Computed values

compound & symmetry & system & functional & calculated band-gap energy [eV] \\
\hline
Al$_{2}$PAs & R3m & -3% biaxial strain in the (0001) plane & LDA & 0.9 \\
rubidium tetrafluoroferrate(III) (RbFeF$_{4}$) & P4/mmm & +2% biaxial strain in the (001) plane & r²SCAN & 2.4 \\